DFT results

- hexagonal La₂O₃, iron at the lanthanum position (Fe_La), net spin 6 μB at charge +1 and 5 μB at charge 0: DD-r2SCAN (remark: such values missed their lab check) photoluminescence linewidth at 0 K for recombination of a conduction-band electron with the defect in charge state +1 0.47 eV
- monoclinic O₂Zr, chlorine at the oxygen position (Cl_O), on the O site with 3 Zr neighbours at a mean 2.09 Å, net spin 1 μB at charge 0 and 0 μB at charge -1: HISS (remark: a lower electronic state was found; the host also self-traps holes; such values missed their lab check) emission FWHM at 0 K for hole capture in charge state -1 0.49 eV
- diamond cubic Si [Fd-3m], Sn on Si's site next to interstitial N, net spin 1 μB at charge 0 and 0 μB at charge -1, in a metastable form at charge 0: hybrid DFT (HSE06) (remark: such values missed their lab check) emission FWHM at 0 K for hole capture in charge state -1 0.14 eV
- beta-N₄Si₃, vacancy–boron complex (V_N–B_Si), on the N site with 3 Si neighbours at a mean 1.73 Å, net spin 0 μB at charge 0 and 1 μB at charge -1: DFT (r2SCAN) (remark: one charge is never the lowest (negative U); such values missed their lab check) emission FWHM at 0 K for hole capture in charge state -1 0.54 eV
- GaN, phosphorus–calcium complex (P_N–Ca_Ga), net spin 1 μB at charge 0 and 0 μB at charge -1: DFT (r2SCAN) (remark: the pair isn't bound at some charges; such values missed their lab check) photoluminescence linewidth at 0 K for recombination of a conduction-band electron with the defect in charge state 0 0.36 eV
- AlN, vacancy–gallium complex (V_Al–Ga_Al), net spin 1 μB at charge -2 and 0 μB at charge -3, in a metastable form at charge -2: HISS (remark: such values missed their lab check) photoluminescence linewidth at 0 K for recombination of a conduction-band electron with the defect in charge state -2 0.55 eV, emission FWHM at 0 K for hole capture in charge state -3 0.53 eV
- cassiterite (O₂Sn), palladium at the tin position (Pd_Sn), net spin 1 μB at charge +1 and 0 μB at charge 0: DD-r2SCAN (remark: such values missed their lab check) photoluminescence linewidth at 0 K for recombination of a conduction-band electron with the defect in charge state +1 0.50 eV
- MgO, rhenium at the magnesium position (Re_Mg), net spin 2 μB at charge +3 and 3 μB at charge +2: hybrid DFT (HSE06) (remark: such values missed their lab check) photoluminescence linewidth at 0 K for recombination of a conduction-band electron with the defect in charge state +3 0.75 eV
- 4H-CSi, fluorine–carbon complex (F_C–C_Si), on the hexagonal site of Si and the quasi-cubic site of C, net spin 1 μB at charge 0 and 0 μB at charge -1: DD-r2SCAN (remark: such values missed their lab check) emission FWHM at 0 K for hole capture in charge state -1 0.60 eV
- alpha-quartz O₂Si, fluorine–aluminum complex (Fᵢ–Al_Si), net spin 1 μB at charge +1 and 0 μB at charge 0: DD-r2SCAN (remark: the same atoms are lower as another defect; such values missed their lab check) photoluminescence linewidth at 0 K for recombination of a conduction-band electron with the defect in charge state +1 0.79 eV
- monoclinic Ga₂O₃, vacancy–fluorine complex (V_Ga–F_O), on the Ga site with 4 O neighbours at a mean 1.84 Å and the O site with 3 Ga neighbours at a mean 1.91 Å, net spin 2 μB at charge 0 and 1 μB at charge -1: hybrid DFT (HSE06) (remark: such values missed their lab check) photoluminescence linewidth at 0 K for recombination of a conduction-band electron with the defect in charge state 0 0.63 eV
- cubic C [#227], carbon interstitial (Cᵢ), net spin 1 μB at charge -1 and 0 μB at charge -2, in a metastable form at charge -2: HISS (remark: one charge would lose its carrier to a band; such values missed their lab check) emission FWHM at 0 K for hole capture in charge state -2 0.18 eV